formula  symmetry  system  theory  Eu Mössbauer isomer shift with respect to EuF3 [mm/s]  e²qQ for Eu [mm/s]  main component Vzz of the EFG tensor at Eu [×10²¹ V/m²]  EFG asymmetry (Eu)
SnHgEuS4  Ama2, #40  151Eu Mössbauer resonance  r²SCAN+rVV10  -12.3  -8.58  -6.83  0.41